In the lab, unstrained CaZrO3 (orthorhombic perovskite, Pnma) shows a refractive index of 2.06 (at 589 nm, greatest principal value). rhombohedral calcium zirconate (CaZrO$_3$) (#167) (keeping the SrZrO$_3$ lattice) was studied in r²SCAN, where its wavenumber of the lowest-lying optical phonon at the Brillouin zone centre (negative if imaginary) equals -128.5 1/cm, its average high-frequency dielectric constant equals 4.247, its mean long-wavelength refractive index equals 2.061 and its birefringence (n$_e$ − n$_o$) equals -0.044.
Within mTASK, trigonal GaMnInF$_6$ (#149) (biaxial ε$_∥$ = +3%, (0001) plane) is found to have a net spin moment of 0.6 μB/atom.